Simulation summary

Formula	Case	Theory	Remark	log10 of the uptake selectivity for W(110) over Si3N4 (ratio of rates) at 150 °C	log10 of the uptake selectivity for W(110) over Si3N4 (ratio of rates) at 250 °C	log10 of the uptake selectivity for W(110) over Si3N4 (ratio of rates) at 350 °C
W(110) (bare) against a-Si3N4 terminated by NH2 at 4.3 per nm² and NH at 4.3 per nm²	initial uptake of bis(ethylbenzene)molybdenum after the inhibitor 3-hexyne (100 Pa; a full layer wherever it stays), precursor at 10 Pa	transition-state theory on rev-vdW-DF2//r2SCAN+rVV10 (no better than guessing on published processes)	this method missed its lab check on sticking probabilities; first steps on ideal surfaces, not a film's selectivity; one patch of a glass that a learned potential made; the slab has a lower form; this approach missed its lab check on selectivity; uptake on Si3N4 is rough; uptake on W(110) is rough	-0.1	-0.1	-0.1